P4/mmm TiAl(110) on P-3m1 SrZn2P2(10-11) / r2SCAN+rVV10 (remark: this method failed a lab check: work of separation) / W_sep: 1.34 J/m^2
R-3m BaNiF6(10-10) on P42/nmc HfO2(001) / r2SCAN+rVV10 / W_sep: 1.19 J/m^2 / shortest distance across the interface: 1.82 Å / interfacial dipole energy: -0.63 eV